Calculated properties

Sc6Pd2S in P21/c | r2SCAN | average Bader volume of Sc: 15.5 Å3 | average Bader volume of Pd: 36.7 Å3 | average Bader volume of S: 24.2 Å3